We ran GGA-PBEsol on the (110) surface of TaPtCuZn (space group F-43m) (13.0 Å film) and found that its E$_{surf}$ is 2.1 J/m^2.
When the (101) surface plane of tetragonal Au$_5$Ag$_4$Ge (space group P4/mmm) (11.4 Å thick film) is calculated with GGA-PBEsol, the E$_{surf}$ is 1.1 J/m^2.